TiSi2 (Cmcm), dissolved Rh, rich limits set by the pure elements or spontaneous vacancies, ignoring other compounds; r²SCAN (remark: not checked against measurements); Q_int (equilibrium, Ti-rich, from the most stable site): 4.99 eV; Q_int (equilibrium, Si-rich, from the most stable site): 4.28 eV
MoC (P-6m2), dissolved Ti, rich limits set by the pure elements or spontaneous vacancies, ignoring other compounds; optB86b-vdW on r2SCAN geometries (remark: not checked against measurements); Q_int (equilibrium, Mo-rich, from the most stable site): 8.96 eV; Q_int (equilibrium, C-rich, from the most stable site): 9.41 eV
NbSi2 (P6222), dissolved Zn, rich limits set by the pure elements or spontaneous vacancies, ignoring other compounds; optB86b-vdW on r2SCAN geometries (remark: not checked against measurements); Q_int (equilibrium, Nb-rich, from the most stable site): 3.95 eV; Q_int (equilibrium, Si-rich, from the most stable site): 3.15 eV
MoSi2 (I4/mmm), dissolved Ga, rich limits set by the pure elements or spontaneous vacancies, ignoring other compounds; PBEsol on r2SCAN geometries (remark: not checked against measurements; may not be converged with the cell's size; this route is in doubt); Q_int (equilibrium, Mo-rich, from the most stable site): 6.18 eV; Q_int (equilibrium, Si-rich, from the most stable site): 5.28 eV